{"compound": "a-ZrF4", "system": "reaction Zr* + 4 F* + 2 HNMe2(g) → Zr vacancy + ZrF2(NMe2)2(g) + 2 HF(g) at a top Zr atom (originally bonded to 6 F), 1.39 nm² surface cell", "method": "r2SCAN+rVV10", "remark": "this method missed its lab check on which materials etch; one site of one small amorphous model", "overall reaction energy per atom removed [eV]": 5.29}
{"compound": "bulk solid GaF3", "space_group": "R-3c", "system": "etch reaction GaF3(s) + pyridine(g) → GaF3(py)(g) (py = pyridine)", "method": "HSE06-D3(BJ)//r2SCAN+rVV10", "remark": "only r2SCAN+rVV10 has a lab check's verdict", "overall reaction energy per atom removed [eV]": 0.76}
{"compound": "5-coordinate surface site on α-AlF3(01-12)", "system": "reaction Al* + 3 F* + H2O(g) → Al vacancy + AlF2(OH)(g) + HF(g) at a top Al atom (originally bonded to 5 F), 1.92 nm² surface cell", "method": "r2SCAN+rVV10", "remark": "this method missed its lab check on which materials etch", "overall reaction energy per atom removed [eV]": 6.15}
{"compound": "MnCl2 (10-14) surface", "system": "reaction Mn* + 2 Cl* + SMe2(g) → Mn vacancy + MnCl2(SMe2)(g) at a top Mn atom (originally bonded to 5 Cl), 1.58 nm² surface cell", "method": "ωB97M-V//r2SCAN+rVV10", "remark": "not checked against measurements", "overall reaction energy per atom removed [eV]": 2.15}
{"compound": "ScF3(100), fivefold site", "system": "reaction Sc* + 3 F* + 3 C2H6(g) → Sc vacancy + Sc(C2H5)3(g) + 3 HF(g) at a top Sc atom (originally bonded to 5 F), 1.62 nm² surface cell", "method": "rev-vdW-DF2//r2SCAN+rVV10", "remark": "r2SCAN+rVV10 missed its lab check on which materials etch; includes a rearrangement of the surface; the vacancy's form may be peculiar to r2SCAN+rVV10", "overall reaction energy per atom removed [eV]": 12.91}
{"compound": "fluorinated (-111)-oriented slab of monoclinic HfO2 with 18.3 × 10¹⁴ fluorine atoms per cm²", "system": "reaction Hf* + 4 F* + 2 NMe3(g) → Hf vacancy + HfF4(NMe3)2(g) at a top Hf atom (originally bonded to 6 F; already out on the surface, 6.3 Å from its lattice site), 1.31 nm² supercell with the surface rebuilt", "method": "r2SCAN+rVV10", "remark": "not checked against measurements; the surface has many rebuilt forms, and lower ones may exist; the surface is metastable, as it has a lower form", "overall reaction energy per atom removed [eV]": 0.28}
{"compound": "LaCl3 (10-10) surface", "system": "reaction La* + 3 Cl* + H(Me2amd)(g) → La vacancy + LaCl2(Me2amd)(g) + HCl(g) (Me2amd = N,N'-dimethylacetamidinate) at a top La atom (originally bonded to 8 Cl), 1.96 nm² surface cell", "method": "rev-vdW-DF2//r2SCAN+rVV10", "remark": "r2SCAN+rVV10 missed its lab check on which materials etch", "overall reaction energy per atom removed [eV]": 4.63}
{"compound": "bulk solid FeCl2", "space_group": "C2/m", "system": "etch reaction FeCl2(s) + en(g) → FeCl2(en)(g) (en = ethylenediamine)", "method": "RPBE//r2SCAN+rVV10", "remark": "only r2SCAN+rVV10 has a lab check's verdict", "overall reaction energy per atom removed [eV]": -0.76}
{"compound": "bulk solid AgCl", "space_group": "Fm-3m", "system": "etch reaction AgCl(s) + H(Me2amd)(g) → Ag(Me2amd)(g) + HCl(g) (Me2amd = N,N'-dimethylacetamidinate)", "method": "ωB97M-V//r2SCAN+rVV10", "remark": "only r2SCAN+rVV10 has a lab check's verdict", "overall reaction energy per atom removed [eV]": 3.50}
{"compound": "bulk solid CaF2", "space_group": "Fm-3m", "system": "etch reaction CaF2(s) + TMEDA(g) → CaF2(TMEDA)(g) (TMEDA = tetramethylethylenediamine)", "method": "rev-vdW-DF2//r2SCAN+rVV10", "remark": "only r2SCAN+rVV10 has a lab check's verdict", "overall reaction energy per atom removed [eV]": 2.50}
{"compound": "MgCl2 (10-14) surface", "system": "reaction Mg* + 2 Cl* + Hdmae(g) → Mg vacancy + MgCl(dmae)(g) + HCl(g) (dmae = 2-dimethylaminoethoxide) at a top Mg atom (originally bonded to 5 Cl), 1.56 nm² surface cell", "method": "rev-vdW-DF2//r2SCAN+rVV10", "remark": "r2SCAN+rVV10 missed its lab check on which materials etch", "overall reaction energy per atom removed [eV]": 3.05}
{"compound": "bulk solid CoF2", "space_group": "P42/mnm", "system": "etch reaction CoF2(s) + 2 Hacac(g) → Co(acac)2(g) + 2 HF(g)", "method": "r2SCAN+rVV10", "remark": "another spin state is close in energy", "overall reaction energy per atom removed [eV]": 1.62}
{"compound": "CuCl(110)", "system": "reaction Cu* + Cl* + THF(g) → Cu vacancy + CuCl(THF)(g) at a top Cu atom (originally bonded to 3 Cl), 1.60 nm² cell", "method": "ωB97M-V//r2SCAN+rVV10", "remark": "not checked against measurements; the whole slab distorted, so it may not be the real surface", "overall reaction energy per atom removed [eV]": 1.33}
{"compound": "bulk solid LiF", "space_group": "Fm-3m", "system": "etch reaction LiF(s) + CF3COOH(g) → Li(CF3COO)(g) + HF(g)", "method": "RPBE//r2SCAN+rVV10", "remark": "only r2SCAN+rVV10 has a lab check's verdict", "overall reaction energy per atom removed [eV]": 1.77}
{"compound": "fluorinated bixbyite In2O3(111), with 3.4 F per nm²", "system": "reaction In* + 3 F* + 2 NH3(g) → In vacancy + InF(NH2)2(g) + 2 HF(g) at a top In atom (originally bonded to 3 O and 3 F), 1.78 nm² cell", "method": "HSE06-D3(BJ)//r2SCAN+rVV10", "remark": "r2SCAN+rVV10 missed its lab check on which materials etch", "overall reaction energy per atom removed [eV]": 6.88}
{"compound": "bulk solid CuBr", "space_group": "F-43m", "system": "etch reaction CuBr(s) + 2 pyridine(g) → CuBr(py)2(g) (py = pyridine)", "method": "RPBE//r2SCAN+rVV10", "remark": "only r2SCAN+rVV10 has a lab check's verdict", "overall reaction energy per atom removed [eV]": -0.40}
{"compound": "SnF4 (001) surface", "system": "reaction Sn* + 4 F* + 3 Hacnac(g) → Sn vacancy + SnF(acnac)3(g) + 3 HF(g) (acnac = 4-iminopent-2-en-2-olate) at a top Sn atom (originally bonded to 6 F), 1.65 nm² surface cell", "method": "rev-vdW-DF2//r2SCAN+rVV10", "remark": "r2SCAN+rVV10 missed its lab check on which materials etch", "overall reaction energy per atom removed [eV]": 3.27}
{"compound": "amorphous HfOF2", "system": "reaction Hf* + 4 F* + NH3(g) → Hf vacancy + HfF4(NH3)(g) at a top Hf atom (originally bonded to 6 F), 1.39 nm² cell", "method": "r2SCAN+rVV10", "remark": "not checked against measurements; one site of one small amorphous model", "overall reaction energy per atom removed [eV]": 1.83}
{"compound": "fluorinated rutile SnO2(110), with 9.3 F per nm²", "system": "reaction Sn* + 4 F* + 4 SiH4(g) → Sn vacancy + SnH4(g) + 4 SiH3F(g) at a top Sn atom (originally bonded to 5 O and 1 F), 1.29 nm² cell", "method": "ωB97M-V//r2SCAN+rVV10", "remark": "r2SCAN+rVV10 missed its lab check on which materials etch; sensitive to the slab's thickness; the last uptake includes an O atom's return to its site", "overall reaction energy per atom removed [eV]": 2.66}
{"compound": "NiF2 (110) surface", "system": "reaction Ni* + 2 F* + 2 HCOOH(g) → Ni vacancy + Ni(HCOO)2(g) + 2 HF(g) at a top Ni atom (originally bonded to 5 F), 1.20 nm² surface cell", "method": "rev-vdW-DF2//r2SCAN+rVV10", "remark": "r2SCAN+rVV10 missed its lab check on which materials etch; another spin state is close in energy", "overall reaction energy per atom removed [eV]": 3.62}
{"compound": "pristine CaO(100) surface", "system": "reaction Ca* + 2 HCl(g) + 2 pyridine(g) → Ca vacancy holding 2 H + CaCl2(py)2(g) (py = pyridine) at a top Ca atom (originally bonded to 5 O), 1.37 nm² surface cell", "method": "RPBE//r2SCAN+rVV10", "remark": "not checked against measurements", "overall reaction energy per atom removed [eV]": -2.08}
{"compound": "HfF4(100) plus one HfF4 unit", "system": "reaction Hf* + 4 F* + 4 C2H6(g) → Hf(C2H5)4(g) + 4 HF(g) at the added Hf atom (originally bonded to 6 F), 1.52 nm² surface cell", "method": "RPBE//r2SCAN+rVV10", "remark": "r2SCAN+rVV10 missed its lab check on which materials etch", "overall reaction energy per atom removed [eV]": 10.02}
{"compound": "bulk solid ZnF2", "space_group": "P42/mnm", "system": "etch reaction ZnF2(s) + CH3CN(g) → ZnF2(CH3CN)(g)", "method": "rev-vdW-DF2//r2SCAN+rVV10", "remark": "only r2SCAN+rVV10 has a lab check's verdict", "overall reaction energy per atom removed [eV]": 1.62}
{"compound": "bulk CoCl2", "space_group": "R-3m", "system": "etch reaction CoCl2(s) + 2 H2O(g) → Co(OH)2(g) + 2 HCl(g)", "method": "rev-vdW-DF2//r2SCAN+rVV10", "remark": "only r2SCAN+rVV10 has a lab check's verdict", "overall reaction energy per atom removed [eV]": 3.40}